Computed values

Experimentally, Ga2O3 (C2/m) has an electron mass of 0.28 m_e (β, isotropic average, n-type, optical Hall effect). Within a calculation of effective masses (r2SCAN on HSE06's structure, without spin-orbit coupling), monoclinic Ga2O3 is found to have a mean hole effective mass mh* of 3.57 m_0, an electron DOS mass of 0.26 m_0, a m*e along the lightest axis of 0.26 m_0, a m*e along the heaviest axis of 0.27 m_0, a CB to CB+1 separation ΔE at the CBM k-point of 3.39 eV and a DOS effective mass md* for holes of 8.36 m_0.
Na3BO3 [#44] was studied in DFT-PBEsol, where its ε∞ equals 2.47, its frequency of the softest optical mode at the Brillouin-zone center equals 93 1/cm, its highest phonon frequency at Γ with the non-analytical term correction equals 1312 1/cm and its Pekar factor 1/ε∞ − 1/ε_0 equals 0.261.
Within DFT-PBEsol, KMo3S3 [P63/m] is found to have a formation energy from the elements of -0.86 eV atom⁻¹.
K2Hg5Se6 [P-4m2] was studied in DFT-r2SCAN, where its ρ equals 6.10 g/cm^3, its energy relative to competing phases equals 118 meV atom⁻¹, its cohesive energy per atom equals 1.93 eV atom⁻¹ and its DOS at EF equals 0.01 per eV per atom.
Pb2ZnWO6 [#160] was studied in DFT-r2SCAN, where its formation energy from the elements equals -1.78 eV atom⁻¹.
C14 YOs2 was studied in r2SCAN, from the optical spectrum, where its Drude plasma frequency equals 4.01 eV.
Within DFT-r2SCAN, CsSe [P63/m] is found to have a ρ of 4.13 g/cm^3, an energy relative to competing phases of 47 meV atom⁻¹, a cohesive energy per atom of 2.70 eV atom⁻¹ and a DOS at EF of 0.43 per eV per atom.
Within r2SCAN+rVV10, Li3HgN [Pm-3m] is found to have a ρ of 6.00 g/cm^3, an energy relative to competing phases of 68 meV atom⁻¹, a cohesive energy per atom of 2.43 eV atom⁻¹ and a DOS at EF of 0.05 per eV per atom.
AgTcO2F4 [P-421m] was studied in DFT-r2SCAN, where its volume per atom equals 15.1 Å3/atom.
Within DFT-r2SCAN, LaNi2H4 [P6/mmm] (remark: the magnetic order is undecided) is found to have a maximum atomic magnetic moment μ_max of 0.46 μ_B, a saturation magnetisation μ_0M_s of 0.15 T, an absolute spin polarisation at the Fermi level of 13 % and an energy advantage of parallel spin alignment over the best alternative arrangement of 2 meV per magnetic atom.
Within DFT-r2SCAN, Cu2AuNbSe4 [#111] is found to have a ρ of 6.27 g/cm^3, an energy relative to competing phases of 12 meV atom⁻¹ and a cohesive energy per atom of 4.01 eV atom⁻¹.
TiSnOF4 [#75] was studied in r2SCAN with independent particles and HSE06's gap, where its IPA optical dielectric constant equals 3.12, its Abbe coefficient equals 29.1, its difference in optical absorption threshold between polarizations equals 0.03 eV, its theoretical maximum solar cell efficiency for a film 500 nm thick equals 0.0 % and its linear absorption coefficient at a wavelength of 589 nm equals 0.00 per μm.
Within DFT-HSE06, Sr8Al12O21Te2 [#8] is found to have a theoretical Eg of 3.56 eV.
Within DFT-r2SCAN, K4SiO4 [#14] is found to have a ρ of 2.62 g/cm^3, an energy relative to competing phases of -43 meV atom⁻¹ and a cohesive energy per atom of 4.37 eV atom⁻¹.
Zr2GeSiTe2 [P-4m2] was studied in DFT-PBEsol, where its electrical resistivity of a square nanowire 8 nm wide at room temperature equals 106.0 μΩ cm.
When BaO (cubic, Fm-3m) is measured, the density is 5.992 g/cm³ (single crystal, 298 K). When BaO (rock salt, Fm-3m) is measured, the cohesive energy is 235 kcal/mol. BaO [#160] was studied in DFT-r2SCAN, where its ρ equals 6.00 g/cm^3, its energy relative to competing phases equals 26 meV atom⁻¹ and its cohesive energy per atom equals 5.17 eV atom⁻¹.
Ag2HgI4 [#4] was studied in DFT-r2SCAN, where its formation energy from the elements equals -0.32 eV atom⁻¹.
Within r2SCAN+rVV10, averaged at 300 K, Tl3BS3 [#11] is found to have a mean hole effective mass mh* of 0.59 m_0.
HfNbSi [#62] was studied in isotropic Eliashberg theory in r2SCAN, where its r2SCAN-based critical temperature within the isotropic Migdal–Eliashberg formalism equals 0.0 K.
Within DFT-PBE, Sc3H2CO [#160] is found to have a volume per atom of 10.8 Å3/atom.
Within DFT-PBEsol, PON [#190] is found to have a net spin moment of 0.00 Bohr magnetons per atom.
Within r2SCAN+rVV10, NaZr2H3O3 [#160] is found to have an εs of 18.7.
Within Boltzmann equation in PET-MAD, on a structure that the potential relaxed and DFT didn't, MgBe2V2O8 [P-3c1] (temperature: 600) is found to have an off-diagonal fraction κOD/κL at 600 K (phonon Boltzmann transport, MLFF) of 11 %, a Γ_4ph/Γ_total of heat-carrying modes (600 K, BTE, ML potential) of 9 % and a phonon mean-free-path at a normalised accumulated thermal conductivity of 0.5 at 600 K (Peierls–Boltzmann equation, ML interatomic potential) of 13.4 nm.
Within DFT-r2SCAN, Zr6RhBi2 [#189] is found to have a formation energy from the elements of -0.52 eV atom⁻¹.